rev-vdW-DF2 gives Hf(HN(CH3)2)(N(CH3)2)3(NH) adsorbed on Hf/N-terminated HfN(100) (remark: the program warned about an electronic state) a shortest Hf–N bond length between adsorbate and surface of 2.15 Å, a minimum Hf-Hf bond length between adsorbate and surface of 3.16 Å, a shortest N–Hf bond length between adsorbate and surface of 2.12 Å, a max. Hf-N bond length (adsorbate) of 2.47 Å and a max. C-N bond length (adsorbate) of 1.48 Å.